First-principles data

BaB2S4 in #9 by r²SCAN → Bader volume averaged over Ba sites 27.9 Å³, Bader volume averaged over B sites 3.9 Å³, Bader volume averaged over S sites 28.9 Å³
RbPaSeS2 in #123 by r2SCAN+rVV10 → occupied Se 4p band centre relative to the VBM -1.81 eV, electron occupation of the 3p subshell per sulfur atom 4.5, occupied S 3p band centre relative to the VBM -2.19 eV